formula  space group  functional  remark  net magnetization [μB/atom]
Bi2UO6  Pca21  r2SCAN meta-GGA  -  0.00
AgI  P-421m  r2SCAN+rVV10  -  0.00
Mn2Co3Al  P63/mmc  r2SCAN meta-GGA  -  2.10
TiW8Mn  R-3m  r2SCAN meta-GGA  -  0.00
YSnON  R3m  r2SCAN+rVV10  -  0.00
FrK2As  P63cm  r2SCAN meta-GGA  -  0.00
Al2GeSb2  P-421m  r2SCAN+rVV10  -  0.00
Pa2AsS  R-3m  r2SCAN meta-GGA  -  0.00
TmSc3O6  Pcca  r2SCAN meta-GGA  4f moments left out  0.00
FeSe2  I-42d  r2SCAN meta-GGA  -  0.00
Cr5Ge  P42/mmc  r2SCAN meta-GGA  -  0.00
MgV3O4  Pm-3m  r2SCAN+U  -  0.00
CoPt2IrTe6  Pmn21  r2SCAN+rVV10  -  0.02
Ta2SiO7  Cccm  r2SCAN+rVV10  -  0.00
Ta2NiO4Se2  P21/c  r2SCAN+rVV10  -  0.00
PdAl2O4  P42/mcm  r2SCAN meta-GGA  -  0.00
Li2InBi  Fm-3m  r2SCAN+rVV10  -  0.00
NiCoO3  R3  r2SCANh  -  0.20
Ca4Ga5As  P3m1  r2SCAN meta-GGA  the magnetic order is undecided  0.01
BiPd2ZrS6  P21/c  r2SCAN+rVV10  -  0.00
CeFe3CoGe  P3m1  r2SCAN+rVV10  -  0.00
Zn2Fe6S11  C2  r2SCAN meta-GGA  -  0.00
Er3Ni4Ge4  Immm  r2SCAN meta-GGA  4f moments left out  0.00
Mg2Zn2SiN4  Pca21  r2SCAN meta-GGA  -  0.00
Li2GeIrO6  P2221  r2SCAN meta-GGA  -  0.00
NaInSe2  R-3m  r2SCAN+rVV10  -  0.00
Rh2WO6  P42/mnm  HSE06 hybrid DFT  -  0.00
Tm2S3  P63/mcm  r2SCAN meta-GGA  4f moments left out  0.00
La2Pd2O7  Fd-3m  r2SCAN meta-GGA  -  0.00
In4As2S3  Cc  r2SCAN+rVV10  -  0.00
CdGaBiSe  P-6m2  r2SCAN+D4  -  0.00
PdTe4  C2  r2SCAN+rVV10  -  0.00